Simulation summary

Task: estimate the r2SCAN result for Ca4ZrTi3Si4O20 (space group P-1).
Answer: energy of formation -3.35 eV/atom

Q: What does r2SCAN give for Zr2Ru3Si4 (space group No. 15)?
A: The energy of formation is -0.92 eV/atom.